{"formula": "Al2B2P3As", "sg": "P3m1", "case": "+4.5% shear strain between [0001] and [11-20]", "xc": "PBEsol+D3(BJ)", "remark": "doubtful: the gap is so narrow that the bands may be crossed or inverted", "computed band gap [eV]": 0.08}
{"formula": "CSi3", "sg": "P2/m", "xc": "HISS", "density of states within about 0.4 eV of the Fermi level [states/eV per atom]": 0.073, "highest zone-centre vibration of the computed cell [cm⁻¹]": 866.5}